Simulation summary

compound; symmetry; case; functional; remark; result
NiAl; Pm-3m; [1-10] step on the (110) surface, unreconstructed, one layer high, from the vicinal (5 5 -1) surface with terraces 14.3 Å wide, lowest-energy edge termination in PBEsol at midway chemical potentials, whose least coordinated atom is Al with 7 neighbours, with 0.5 more Al atoms per period than the crystal and its terraces would have; RPBE on rescaled PBEsol geometries; the same calculation in r2SCAN+rVV10 missed its lab check; "E_step per period (μ halfway between the pure-element limits) 468 meV; step formation energy β per unit length (chemical potentials halfway between the elemental limits) 113.5 meV/Å; nickel-rich step-edge formation energy per repeat (μ_Ni at its pure-element value) 790 meV; aluminum-rich step-edge formation energy per repeat (μ_Al at its pure-element value) 146 meV"
In-Ga-Zn oxide (amorphous, 2:1:2 metal atomic ratio); -; "O atom (bonded to 3 In; 2.96 Å from the defect) at an O vacancy holding two H (charge 0; as two H on metals; the missing O was bonded to 3 In and 1 Ga; nearest metals Ga at 1.9 Å, In at 2.3 Å, In at 2.6 Å, In at 2.6 Å and Ga at 3.3 Å)"; r2SCAN meta-GGA; "such values missed their lab check; a learned potential made the glass"; "nuclear quadrupole coupling constant C_Q of ¹⁷O 5.21 MHz; EFG tensor asymmetry 0.18"
bond scission of adsorbed NHN that gives NH* and N* on iridium (111); -; -; harmonic transition-state theory on r²SCAN+rVV10//rev-vdW-DF2; the same calculation in rev-vdW-DF2 missed its lab check on barriers; "decadic logarithm of the forward rate coefficient in s⁻¹ at 200 °C 0.3; decadic logarithm of the forward rate coefficient in s⁻¹ at 300 °C 2.6; decadic logarithm of the forward rate coefficient in s⁻¹ at 400 °C 4.1; log10 of the site-normalized backward rate constant in s⁻¹ at unit coverages, 300 °C -9.5"
a-HfO2 slab with 6.7 surface OH per nm²; -; "reaction C4H4N* + H2O → pyrrole + OH* at a full inhibitor layer of pyrrole (bound by pyrrole + OH* → C4H4N* + H2O; 3.3 per nm²), 1.19 nm² cell"; r²SCAN+rVV10; "this method missed its lab check on layers' densities and losses; one patch of a glass that a learned potential made"; "energy of the adsorbed products relative to the separated reactants -1.23 eV; ΔEr for non-interacting reactants going to non-interacting products -0.30 eV; by-product desorption energy 0.93 eV"
interstitial H in non-crystalline In-Ga oxide of metal ratio In:Ga = 3:1; -; 180-atom sample no. 4, Fermi level at the conduction band minimum, against ½H2; r2SCAN meta-GGA; "a learned potential made the glass; the activation energy is too high, to judge by measurements"; ΔEf(min) + ΔEm(long-range) for charge state +1 -0.14 eV
Σ55 (9-52)[11-2] symmetric tilt grain boundary in bcc Mo; -; -; DFT (PBEsol); not checked against measurements; work of separation, W_sep 4.74 J m⁻²
a-InGaZnO4 (low density, 5.24 g/cc); -; "12 O atoms (those within 4 Å of the defect) at interstitial H (charge -1; as H on metal; nearest metals In at 1.9 Å, In at 2.1 Å, Ga at 3.1 Å, Ga at 3.1 Å and Zn at 3.4 Å)"; r2SCAN meta-GGA; "not checked against measurements; a learned potential made the glass; usually not the lowest form at this charge; without the cell's charged background, about 0.2 eV higher per unit of positive charge"; site-averaged initial-state O 1s CLBE shift relative to the same sites without the defect -0.15 eV
AlN; P63mc; 90° basal-plane Shockley partial, Burgers vector 1/3⟨1-100⟩, line along ⟨11-20⟩, glide plane (0001), lowest core structure found, dipole array with cores 14 Å apart; r2SCAN meta-GGA; not checked against measurements; "d_min(Al-N) at the N core 1.81 Å; longest Al–N bond length in the N dislocation core 1.98 Å"
amorphous In-Ga-Zn oxide (In:Ga:Zn = 1:3:6); -; "Zn atom (bonded to 4 O; 3.17 Å from the defect) at an O vacancy (charge +2; the missing O was bonded to 1 Ga and 3 Zn; nearest metals Zn at 2.1 Å, Zn at 2.4 Å, Ga at 2.5 Å, Ga at 2.9 Å and Zn at 3.2 Å)"; r2SCAN meta-GGA; "not checked against measurements; a learned potential made the glass; the structure isn't a minimum in HSE06; includes a lasting rearrangement of the glass; without the cell's charged background, about 0.2 eV higher per unit of positive charge; with the core hole its sign may differ"; "initial-state Zn 1s binding energy relative to the average for zinc in the defect-free film 0.05 eV; initial-state Zn 1s core-level shift (CLS) from the same atom's binding energy in the pristine structure -0.34 eV"
α-cristobalite SiO2(101) with 4.9 single silanols per nm²; -; "band of the Si-O stretch of OH bonded to Si (mixed with the bend of OH bonded to Si; motion of the slab's own bonds; 3 modes per cell) at the reacting site before the step O-H* + MoOCl4 → O-MoOCl3* + HCl, 1.6 nm² cell"; rev-vdW-DF2; such values missed their lab check in r2SCAN+rVV10; intensity-weighted average harmonic wavenumber 893 1/cm
Co(0001) bearing 1.2 terrace Cl per nm²; -; etch step *CoCl2 + *Cl → CoCl3(g) (the Co is an adatom, and takes Cl from the terrace), 0.84 nm² cell; r²SCAN+rVV10; not checked against measurements; reaction energy to the adsorbed products, before desorption 0.06 eV
zinc-blende AlP; F-43m; W on Al's site; HSE06 hybrid DFT; -; "zero-phonon energy for hole capture at a centre of charge 0 1.64 eV; E_rel (h⁺ capture at q = 0) 0.23 eV; average phonon energy ⟨ħω⟩ for hole trapping at a defect of charge 0 43 meV; lower limit of the Huang-Rhys parameter for hole capture at q = 0 5.3; classical hole capture barrier (q = 0) 2.20 eV; emission peak energy for radiative hole capture in charge state 0 1.41 eV"
SiH(OSiH3)2-OSiH3 (solvent: water); -; before any attack on the bond shown by the dash; B3LYP-D4/C-PCM; -; distance between the central Si and the leaving O 1.628 Å
4H-SiC; -; Cu_i center, 4H polytype, charge +1, no free-carrier scattering, 1e20 defects/cm³, averaged over directions; PBEsol (partly with r²SCAN force constants) + T-matrix and Boltzmann transport; "the same calculation in r2SCAN missed its lab check on dopants that give free carriers; the defect's scattering is probably a little low; from a small supercell, whose images affect the defect strongly"; κL (300 K, massless defect, IFC perturbation only) 293 W/m·K
Ru(0001) bearing 1.0 terrace F per nm²; -; etch step *RuO2 + *F → RuO2F(g) (the Ru is an adatom, and takes F from the terrace), 1.01 nm² cell; r²SCAN+rVV10; the open-shell product is less sure; ZPVE correction to the reaction energy to the isolated products -0.02 eV
GaN; -; Be_Ga–V_Ga pair, in the lowest form on its migration path; r2SCAN meta-GGA; "the pair may not be bound; a rival form or path lies close; an unsure charge correction; not checked against measurements"; "Ω_rel for q = -4 with EF at the valence-band maximum -1.3 Å³; defect relaxation volume in charge state -4 at EF = E_CBM -24.1 Å³"